crystal, symmetry, method, result
Y3PdGa3Ge2, No. 189, DFT-r2SCAN, spectral position of the reflectivity minimum 560 nm; dip reflectivity R_dip 49 %
RbK5H6, No. 12, DFT-r2SCAN, density-of-states mass of conduction electrons 1.2 m_e; effective density of states at the conduction band edge at 300 K 3.1e+19 per cm³; energy difference between the first and second conduction bands 0.66 eV; m_h 1.8 m_e; DOS effective mass m*_DOS (holes) 7.3 m_e; VB effective density of states at 300 K 5e+20 per cm³
Tl2HgUBr6, No. 1, r²SCAN+U, VB effective density of states at 300 K 1.9e+20 per cm³; energy separation to the next valence band of the same spin 0.01 eV; splitting between the highest spin-up and highest spin-down valence states 0.24 eV
C11H12ClN, No. 4, r²SCAN+rVV10, mean net atomic charge of C from Bader analysis -0.01 e; mean net atomic charge of H from Bader analysis 0.17 e; mean net atomic charge of N from Bader analysis -1.16 e; mean net atomic charge of Cl from Bader analysis -0.76 e
Ca2MnTiO6, No. 14, r²SCAN+U, single-crystal elastic constant C46 -1.6 GPa
Y2Cu, Pnma, DFT-r2SCAN, volume-normalised absorption cross-section of a small spherical particle in water over 400–700 nm 20 μm²/μm³; volume-normalised absorption cross-section of a small spherical particle in water over 700–1350 nm 5.6 μm²/μm³
Rb3USb3Se8, No. 166, r²SCAN+rVV10, abs(m_spin) on U (SOC) 1.83 Bohr magnetons
Na3Sc3RuO8, No. 166, DFT-r2SCAN, net magnetic moment μ 0.00 μB per atom